First-principles data

compound; space group; theory; result; measured
Al5 Co1 Cr1; P4/mmm, no. 123; DFT-r2SCAN; "μ_Cr 3.16 μ_B; μ_Co 0.36 μ_B"; -
Cl2 Cr1 I2 Rb2; Cmce, no. 64; r²SCAN+U+rVV10; μ_Cr 3.50 μ_B; -
K3CdCr2Cl9; P-3m1; r²SCAN+U+rVV10; μ_Cr 3.52 μ_B; -
Eu1 Na1 O4 P1; Cmcm, no. 63; DFT-r2SCAN; μ_Eu 6.75 μ_B; -
Mn1 Np1 O4; Cmmm, no. 65; r²SCAN+U; "μ_Mn 4.01 μ_B; μ_Np 1.25 μ_B"; -
CrH2P3O10·2H2O; P2/c, no. 13; r²SCAN+U+rVV10; μ_Cr 2.42 μ_B; -
Al1 Sc2 Y1; P4/mmm, no. 123; DFT-r2SCAN; "μ_Y 0.23 μ_B; μ_Sc 0.43 μ_B; μ_Al -0.06 μ_B"; -
Ga2 Hf1 Ni9; P4/mmm, no. 123; DFT-r2SCAN; μ_Hf -0.04 μ_B; -
Am4 S1 Se7; P1, no. 1; DFT-r2SCAN; μ_S -0.17 μ_B; -
Cr2 Mo3 V7; I4/mmm, no. 139; DFT-r2SCAN; μ_Cr -1.53 μ_B; -
Co2 Pd1; I4/mmm, no. 139; DFT-r2SCAN; "μ_Co 2.06 μ_B; μ_Pd 0.32 μ_B"; -
CsCl-type GdRh; -; DFT-r2SCAN; "μ_Gd 7.08 μ_B; μ_Rh -0.35 μ_B"; -
Cl6 Ir1 K1 Ni1; P312, no. 149; r²SCAN+U+rVV10; "μ_Ni 1.68 μ_B; μ_Cl 0.04 μ_B"; -
GdCl2; R3m; r²SCAN+rVV10; μ_Gd 7.30 μ_B; -
B1 Co1 Rh2 Y1; P4/mmm, no. 123; DFT-r2SCAN; "μ_Y -0.07 μ_B; μ_Co 1.18 μ_B; μ_Rh 0.06 μ_B; μ_B -0.05 μ_B"; -
Al3 Co1 Ni1 Rh1 Zr3; P-6, no. 174; DFT-r2SCAN; "μ_Zr -0.05 μ_B; μ_Co 0.95 μ_B; μ_Rh -0.04 μ_B"; -
Co4 Ga1 Mn15; P4/mmm, no. 123; DFT-r2SCAN; μ_Ga -0.09 μ_B; -
Al1 Bi1 Y4; F-43m, no. 216; DFT-r2SCAN; μ_Al 0.05 μ_B; -
Al3 Hf4 N3 Y2; C2/c, no. 15; DFT-r2SCAN; μ_Y 0.03 μ_B; -
Ba1 La1 O6 Ti2; P4/mmm, no. 123; r²SCAN+U; μ_Ti 0.35 μ_B; -
O2 Sc4 Si3 Y2; I4/mmm, no. 139; DFT-r2SCAN; "μ_Y 0.06 μ_B; μ_Sc 0.04 μ_B"; -
Eu1 Rb1 S4 Si1; P212121, no. 19; r²SCAN+rVV10; μ_Eu 6.34 μ_B; -
Ca1 Mn2 O4; I41/a, no. 88; r²SCAN+U; μ_Mn 3.32 μ_B; Ca1 Mn2 O4 (orthorhombic, Pbcm): ordered moment = 3.6 μB (for Mn, 4.2 K)
Br2 Cl2 Cs2 Cu1; Cmce, no. 64; r²SCAN+rVV10; "μ_Cu 0.54 μ_B; μ_Br 0.09 μ_B; μ_Cl 0.08 μ_B"; -
Fe3 V1 Zr2; P63/mmc, no. 194; DFT-r2SCAN; "μ_Zr -0.44 μ_B; μ_V -1.38 μ_B; μ_Fe 2.44 μ_B"; -
Co4 Cr1 Mn3; I4/mmm, no. 139; DFT-r2SCAN; "μ_Cr -2.45 μ_B; μ_Co 1.55 μ_B"; -
Mo1 Pd1 V1; P4/nmm, no. 129; DFT-r2SCAN; "μ_V 0.28 μ_B; μ_Mo -0.04 μ_B"; -
Pt1 Rh1 Sn1 Ti1; I-4m2, no. 119; DFT-r2SCAN; "μ_Ti 0.41 μ_B; μ_Rh 0.27 μ_B; μ_Pt 0.13 μ_B"; -
Li1 Pa2 Pu1 S4; P2/m, no. 10; DFT-r2SCAN; μ_Pu 4.82 μ_B; -
Bi1 Cu3 I1 O8 Se2; Pmmn, no. 59; r²SCAN+rVV10; μ_I 0.04 μ_B; -
Fe3 Rh1 Y2; P63/mmc, no. 194; DFT-r2SCAN; "μ_Y -0.42 μ_B; μ_Fe 2.84 μ_B; μ_Rh 0.57 μ_B"; -
Cr1 S6 V3; P6322, no. 182; DFT-r2SCAN; μ_Cr 2.77 μ_B; -